First-principles data

formula	system	theory	remark	result
baddeleyite (O2Zr)	Ti-Hf pair (Ti_{Zr}–Hf_{Zr}), charge -1, spin 1/2, about C1 symmetry, nucleus: O with 1 Ti at 2.03 Å and 2 Zr at 2.04 to 2.11 Å, 2.03 Å from the atom with the most spin	r2SCAN on HSE06 geometries	-	¹⁷O nuclear quadrupole coupling e²Qq/h -1.08 MHz; net spin within the atom's Voronoi cell 0.012 electrons
near-interface O interstitial at Al2O3 on GaN(0001)	0.0 Å into the GaN from interface 2, the N face, (000-1), of GaN against Al2O3, bonded to 3 Ga at charge +2, bonded to 3 Al at charge -2, Fermi level at the VBM of GaN, against O2 molecules	r2SCAN	one site in one model; not converged with the cell's size; not checked against measurements	E_form(q = -1) 2.28 eV
a-Ta2O5 functionalized with OH at 4.7 groups/nm²	surface O atom (bonded to H and Ta, and to Al of the adsorbate; 0.8 Å below the adsorbate-free surface's top heavy atom) beside the adsorbed product of the step O-H* + O-AlMeCl* → (O)2AlCl* + CH4 (earlier: AlMe2Cl monomer binds at O-H and loses Me as CH4), θ = 0.79 nm⁻²	r2SCAN+rVV10	one small patch, and a learned potential made the glass; the surface is metastable, as it has a lower form; the product may have lower forms	oxygen–hydrogen bond length 0.96 Å; oxygen–tantalum bond length 2.20 Å; surface–adsorbate O–Al bond length 1.79 Å
gas-phase reaction Hf(CH3)2Cp2 + Si(CH3)(OSiH3)3 → Hf(CH3)3Cp + Si(OSiH3)3(cyclo[CHCHCHCHCH])	second reactant: a molecular model of a methyl; surface modeled: a low-k organosilicate	PBE0-D3(BJ)//ωB97X-D3(BJ)	not checked against measurements; DFT didn't confirm the whole path; part of the path wasn't followed, so the barrier may be higher	enthalpy of the singlet transition state relative to the separated reactants at 298 K 256.0 kJ/mol
amorphous indium-gallium oxide (3:1 In:Ga)	In atom (bonded to 5 O; 2.61 Å from the defect) at an O vacancy (charge +2; the missing O was bonded to 3 In and 1 Ga; nearest metals In at 2.0 Å, In at 2.0 Å, Ga at 2.2 Å, In at 2.6 Å and Ga at 3.7 Å)	LAK on r2SCAN geometries	such values missed their lab check, which had only other elements; a learned potential made the glass	quadrupole coupling constant C_Q of ¹¹⁵In -149 MHz
alpha-As2Se3	Pt interstitial	DD-RSH-CAM	a lower state may be missing; spin-orbit coupling matters here, and is left out; less sure for a partly filled d or f shell; this method missed its lab check	(+2/0) transition level above the valence band 0.89 eV; (+2/0) transition level below the conduction band 1.27 eV; (0/−2) transition level above the valence band 1.81 eV; (0/−2) transition level below the conduction band 0.34 eV
gas-phase formation of SiH2BrN(CH3)2 and H2 from SiH3N(CH3)2 and HBr by protonolysis	-	transition-state theory with Eckart tunneling on ωB97M-V//ωB97X-D3(BJ)	this method missed its lab check on rates	log10 P_rxn (per collision, T = 100 °C, high-pressure limit) -19.0; log10 P_rxn (per collision, T = 200 °C, high-pressure limit) -15.9; log10 P_rxn (per collision, T = 300 °C, high-pressure limit) -13.8; log10 P_rxn (per collision, T = 400 °C, high-pressure limit) -12.4
amorphous indium gallium zinc oxide with an atomic ratio of In:Ga:Zn = 2:1:3	In atom (bonded to 5 O; 3.03 Å from the defect) at an O vacancy holding two H (charge +2; as one H on metal and a hydroxyl; the missing O was bonded to 3 In and 1 Zn; nearest metals In at 2.1 Å, In at 2.1 Å, Zn at 2.5 Å, In at 2.6 Å and Zn at 3.2 Å)	LAK on r2SCAN geometries	such values missed their lab check, which had only other elements; a learned potential made the glass; the sign means little, as η is near 1	quadrupole coupling constant C_Q of ¹¹⁵In -171 MHz